Simulation summary

Compound; Space group; Method; D_calc [g cm⁻³]; Energy relative to competing phases [meV per atom]
Ca16Zr15WO48; P-1; r2SCAN0; 4.85; 12